(001)-oriented tetragonal CrBr$_2$ surface [P4$_2$/mnm], 3.7 Å thick layer | r²SCAN+SOC | E$_{vac}$ − E$_{CBM}$ 5.08 eV
(100)-oriented tetragonal Zn$_2$Hg$_2$MgTe$_5$ surface [I$\bar{4}$m2], 4.5 Å thick layer | r2SCAN | E$_{vac}$ − E$_{CBM}$ 3.49 eV
(11$\bar{2}$0)-oriented trigonal CaCsSbBr$_6$ surface [P312], 14.7 Å thick layer | PBEsol | E$_{vac}$ − E$_{CBM}$ 3.59 eV
(100)-oriented orthorhombic Al$_4$GaAsSb$_4$ surface [Imm2], 8.6 Å thick layer | HSE06 | E$_{vac}$ − E$_{CBM}$ 3.93 eV
LiMgBN2 [I-4m2], (100) surface, 15.1 Å film | HSEsol | E$_{vac}$ − E$_{CBM}$ 1.93 eV
InGa3BP5 [R3m], (11-20) surface, 5.7 Å film | HISS (remark: doubtful: the cells may differ in a second way, such as a distortion that only some of them made, so their differences needn't come from the stated change) | E$_{vac}$ − E$_{CBM}$ 4.56 eV
(10$\bar{1}$1)-oriented trigonal CoAs$_2$O$_6$ surface [P$\bar{3}$1m], 9.1 Å thick layer | PBEsol (remark: not the ground state) | E$_{vac}$ − E$_{CBM}$ 5.71 eV
LiBaGaP2 [C2/m], (001) surface, 8.3 Å film | r²SCAN+D3(BJ) | E$_{vac}$ − E$_{CBM}$ 2.11 eV
(110)-oriented monoclinic Nb$_2$BaO$_6$ surface [C2/m], 10.8 Å thick layer | HSE06 | E$_{vac}$ − E$_{CBM}$ 2.19 eV
(101)-oriented tetragonal Gd$_2$O$_2$Te surface [I4/mmm], 3.7 Å thick layer | PBEsol | E$_{vac}$ − E$_{CBM}$ 2.33 eV
SnZrHfS$_6$, substitutional titanium on the tin site in a sheet, 1-in-4 replacement | HSE06 | E$_{vac}$ − E$_{CBM}$ 5.57 eV
(010)-oriented monoclinic NbLi$_2$O$_3$ surface [C2/m], 8.8 Å thick layer | BEEF-vdW | E$_{vac}$ − E$_{CBM}$ 3.21 eV